First-principles data

compound, symmetry, case, method, remark, result
orthorhombic niobium(IV) oxide, Cmcm, -, r²SCAN, -, average DOS within approximately ±0.4 eV of the Fermi level 0.420 states/eV per atom
monoclinic ordered AgGaS1.5Te0.5, C2, "As_{S} (site 1 of 2), 1 of 12 replaced", HSE, doubtful, calculated largest gap near E_F 0.875 eV; total spin magnetic moment of the cell 1 μ_B
Ruddlesden–Popper Sr3Ti2O7, -, "Rb_{Sr} (12-fold site), 1 of 6 replaced", GGA-PBEsol, -, total spin magnetic moment of the cell 0.988 μ_B; largest single-site spin moment (m_max) 0.159 μ_B
ZnTe2V2O10, P-1, "neutral O vacancy (site 1 of 5), 30-atom cell, from the pure elements", HSE, doubtful: it includes the strain energy of another functional's geometry, formation enthalpy 2.16 eV